Simulation summary

Calculations on ScMoAl2 (Immm, no. 71) with r2SCAN yield a volume of 16.6 Å³ per atom.

Calculations on Na2Sr2NpO6 (C2/m, no. 12) with r2SCAN+U yield a μ0M of 0.062 T.